formula & space group & system & functional & remark & result \\
\hline
CdZn$_{2}$Te$_{3}$ & Cc, no. 9 & - & PBEsol & - & theoretical width of the largest electronic gap close to E$_{F}$ 0.991 eV; theoretical electronic gap between occupied and empty levels 0.991 eV \\
Ag3Zn3In & P63/m & - & r2SCAN & - & electronic density of states near the Fermi level (within about 0.4 eV) 0.233 states/eV per atom \\
RbCrVCl$_{6}$ & P312, no. 149 & (11$\bar{2}$0) face, d$_{slab}$ = 6.2 Å & HSE06 & - & conduction band minimum below the vacuum level 4.5 eV \\
MgHf$_{2}$Ir$_{3}$ & P4/mmm, no. 123 & (110) face, d$_{slab}$ = 8.9 Å & r2SCAN & - & surface formation energy 1.9 J/m2 \\
MgCoGa$_{2}$ & - & (010) surface slab, ca. 7 Å thick, in the ordered crystal's own setting, outermost Ga sites occupied by Sn & r2SCAN & - & theoretical electronic band gap 0.0 eV \\
CaTiSb$_{2}$ & R3m, no. 160 & (11$\bar{2}$0) face, d$_{slab}$ = 6.0 Å & PET-OMat-S (machine-learned potential) & - & surface formation energy 0.7 J/m2 \\
trigonal LuLi2KSb2 & P-3m1, no. 164 & - & PBEsol & - & theoretical lowest direct bandgap 0.974 eV \\
Zr$_{3}$Ti$_{3}$SiAs$_{2}$ & P31m, no. 157 & arsenic-site bismuth, site fraction 1/6 & HLE17 & - & electronic density of states near the Fermi level (within about 0.4 eV) 0.737 states/eV per atom \\
GaAlPSb & Cm, no. 8 & (010) face, d$_{slab}$ = 8.2 Å & HISS & - & theoretical electronic band gap 1.9 eV \\
PbSi$_{2}$C$_{3}$ & P3m1, no. 156 & silicon-site gallium (site 1 of 4), site fraction 1/12 & AM05 & doubtful: it includes the strain energy of another functional's geometry & energy of substitution 1.2 eV \\
IrAu$_{2}$Zn$_{5}$ & I4/mmm, no. 139 & (100) face, d$_{slab}$ = 4.0 Å & r2SCAN & - & electronic density of states near the Fermi level (within about 0.2 eV) 0.307 states/eV per atom \\
BiAs$_{3}$Se$_{6}$ & P2$_{1}$/m, no. 11 & (010) face, d$_{slab}$ = 5.7 Å & PBEsol & - & theoretical electronic band gap 0.5 eV \\
Ca$_{2}$Zn$_{7}$Ga & P$\bar{4}$m2, no. 115 & - & r2SCAN+D3(BJ)-ATM & - & electronic density of states near the Fermi level (within about 0.4 eV) 0.389 states/eV per atom \\
Ti$_{2}$Pt$_{2}$Cu$_{2}$InAl & P$\bar{4}$m2, no. 115 & titanium-site hafnium (14-fold site), site fraction 1/8 & HISS & - & electronic density of states near the Fermi level (within about 0.4 eV) 0.242 states/eV per atom \\
GaAl$_{4}$N$_{5}$ & I4/m, no. 87 & (110) face, d$_{slab}$ = 9.1 Å & vdW-DF3-opt2 & - & IP 5.1 eV \\
Ba$_{3}$Mg$_{2}$ & P4/mmm, no. 123 & (110) face, d$_{slab}$ = 12.1 Å & r2SCAN & - & electron work function 2.4 eV \\
LaIrSn & P$\bar{6}$2m, no. 189 & (10$\bar{1}$0) face, d$_{slab}$ = 6.4 Å & r2SCAN & - & average distance from each atom to its closest neighbor 2.802 Å; height difference between the highest and lowest nuclei in the film 5.122 Å; shortest interatomic distance 2.666 Å \\
Mn$_{2}$Fe$_{2}$Co$_{3}$ & I4/mmm, no. 139 & (101) face, d$_{slab}$ = 8.2 Å & r2SCAN & - & average distance from each atom to its closest neighbor 2.413 Å; height difference between the highest and lowest nuclei in the film 8.079 Å; shortest interatomic distance 2.287 Å \\
CaMg2Cu4 & I4/mcm & (100) surface, 7.7 Å film & r2SCAN & - & average distance from each atom to its closest neighbor 2.570 Å; height difference between the highest and lowest nuclei in the film 6.543 Å; shortest interatomic distance 2.442 Å \\
WMo$_{2}$S$_{6}$ & Cm, no. 8 & freestanding sheet, 1-layer & HSE12+SOC & - & IP 6.3 eV \\
W$_{2}$Mo$_{8}$Cr & C2/m, no. 12 & (100) face, d$_{slab}$ = 15.3 Å & r2SCAN & - & average distance from each atom to its closest neighbor 2.634 Å; height difference between the highest and lowest nuclei in the film 14.27 Å; shortest interatomic distance 2.562 Å \\
L12 Ni$_{3}$Ge & Pm$\bar{3}$m, no. 221 & nickel-site gold, x_Au = 8.33% & HISS & - & electronic density of states near the Fermi level (within about 0.4 eV) 0.209 states/eV per atom \\
HfPtS$_{3}$Se & Pm, no. 6 & freestanding sheet, 2 ML & r2SCAN+D3(BJ) & - & m$_{h}$* (harmonic average over directions) 0.874 m₀ \\
CaRh$_{2}$GeP & I4mm, no. 107 & - & r2SCAN & - & volume 17 A^3/atom \\